We ran r2SCAN ΔSCF on r2SCAN+rVV10 geometries on a C atom (in CH3; bonded to 3 H, and to O of the surface) of reacted CH2 (turned into CH3 (with H from the slab, on O)) on amorphous SiO₂ with 4.1 OH groups/nm² (at a coverage of 0.69/nm²) (remark: not checked against measurements; one small patch, and a learned potential made the glass; the surface is metastable, as it has a lower form; other products may be lower) and found that its C 1s BE shift from C with 4 bonded H neighbors in CH₄ vapor is 1.62 eV, its initial-state component of the C 1s binding energy shift with respect to C coordinated by 4 H atoms in gaseous CH₄ is 2.66 eV and its screening contribution to the C 1s binding energy shift with respect to C bound to 4 H atoms in gaseous CH₄ is -1.04 eV.
When WCl₆/Si(100)-p(2×2), clean surface with buckled dimers (coverage 0.85 per nm², reacted: split into WCl3 (on Si) and 3 × Cl (on Si), 3 W-Cl bonds opened) is calculated with RPBE-D3//r2SCAN+rVV10 (remark: the same calculation in r2SCAN+rVV10 missed its lab check; other products may be lower), the reactive adsorption energy relative to the gas-phase molecule (negative = exothermic) is -5.04 eV.